## Hf$_{5}$Sn$_{2}$Te$_{2}$S$_{10}$ [C2/m, monoclinic], spin polarisation off
r2SCAN+rVV10 results
atomic volume: 26.2 Å³/atom